First-principles data

BEEF-vdW (Quantum ESPRESSO) run on O on Os–Ru–Os(0001) under -1.3% strain finished: O adsorption energy at 1/4 ML = -2.42 eV, O adsorption energy from 1/4 to 1/2 ML = -2.06 eV, change in work function at 1/4 ML = 0.13 eV, upright O vibration at 1/4 ML = 498 cm⁻¹
RPA (GPAW) run on O/Ir(111) (ε = -1.3%) finished: O adsorption energy at 1/4 ML = -1.59 eV, O adsorption energy from 1/4 to 1/2 ML = -1.27 eV, O adsorption energy from 1/2 to 1 ML = -0.188 eV
PET-MAD (a learned potential) run on O adsorbed on monolayer Ti on Rh/Ru(0001) finished: O adsorption energy at 1/4 ML = -6.29 eV, O adsorption energy from 1/4 to 1/2 ML = -6.28 eV, O adsorption energy from 1/2 to 1 ML = -5.61 eV, upright O vibration at 1/4 ML = 527 cm⁻¹
r2SCAN (VASP) run on O/Be(0001) (ε = +10%) finished: O adsorption energy at 1/4 ML = -4.70 eV, O adsorption energy from 1/4 to 1/2 ML = -5.60 eV, O adsorption energy from 1/2 to 1 ML = -5.52 eV, change in work function at 1/4 ML = -1 eV, upright O vibration at 1/4 ML = 273 cm⁻¹